Computed values

[PBEsol+DMFT] BaRh3Zn2 (P6/mmm), -3.6% biaxial strain in the (0001) plane, other dimensions held: largest long-lived d-shell local moment in the paramagnetic state = 0.131 μ_B, maximum short-time (τ = 0) d-shell moment = 1.086 μ_B, effective mass enhancement = 1.253
[r²SCAN] monoclinic Au2Co2O6Te (C2/m, No. 12), +1.5% biaxial strain parallel to (010): magnetic moment = 0.55 μB per atom
[r²SCAN] cubic AuNa3Te2 (I4_132, No. 214), uniaxial strain ε = +2.4% along [111]: electron effective mass = 0.27 m₀
[PET-MAD-S 1.6 (machine-learned potential)] cubic CdF6K2Zn (Fm-3m, No. 225): VRH shear modulus G = 28.53 GPa, Hill-averaged Young's modulus = 75.80 GPa, C11 = 135.6 GPa, C12 = 42.69 GPa, C44 = 20.35 GPa, isotropic Poisson ratio (VRH) = 0.329
[PET-OMAD-S (machine-learned potential)] monoclinic Si4Ta2Ti3 (P2_1/c, No. 14): VRH shear modulus G = 107.3 GPa, Hill-averaged Young's modulus = 264.9 GPa, isotropic Poisson ratio (VRH) = 0.234, polycrystalline longitudinal sound velocity = 6.321 km s⁻¹, transverse wave speed cT in a polycrystalline solid = 3.724 km s⁻¹, elastic Debye temperature θD = 501.2 K
[DFT-LDA] tetragonal AsNpTe (P4/nmm, No. 129), uniaxial strain ε = +3% along [001]: near-Fermi-level density of states (DOS, window half-width ≈ 0.2 eV) = 2.925 states/eV per atom, spin polarization near EF = 93.25 %, largest single-site spin moment (m_max) = 3.547 μ_B
[MS-PBEl] trigonal GeLaLuN2O2 (P3m1, No. 156): directionally averaged hole effective mass (harmonic mean) = 1.701 m₀
[r²SCAN] tetragonal Cs2H5In (P4/mmm, No. 123), uniaxial strain ε = +1% along [110]: atomic volume = 22.3 Å³/atom
[LDA (VWN)] cubic CoH6LiNa2 (Fm-3m, No. 225): electron effective mass = 0.85 m₀
[HSE] trigonal Ag2N2Ti (P-3m1, No. 164): theoretical bandgap energy = 0.00 eV
[HSE] tetragonal BiSbU (P4/nmm, No. 129), +1.2% biaxial strain parallel to (001): magnetic moment = 0.00 μB per atom
[GGA-PBEsol] rhombohedral Ag4BaSb2 (R-3m, No. 166): atomic volume = 23.6 Å³/atom
[HSE] orthorhombic AlCuGaY (Cmc2_1, No. 36): near-Fermi-level density of states (DOS, window half-width ≈ 0.2 eV) = 0.345 states/eV per atom, VRH shear modulus G = 57.41 GPa, Hill-averaged Young's modulus = 140.9 GPa, isotropic Poisson ratio (VRH) = 0.227, polycrystalline longitudinal sound velocity = 5.317 km s⁻¹, transverse wave speed cT in a polycrystalline solid = 3.159 km s⁻¹
[SevenNet-0+D3(BJ) (machine-learned potential)] monoclinic CdCl4K2 (C2/m, No. 12): ΔHf = -1.79 eV atom⁻¹
[DFT-LDA] ε-Cu3Sn (Pmmn, No. 59), [010]–[100] shear strain: +3%: near-Fermi-level density of states (DOS, window half-width ≈ 0.2 eV) = 0.263 states/eV per atom
[r²SCAN] rhombohedral F6HgPt (R-3, No. 148): atomic volume = 14.1 Å³/atom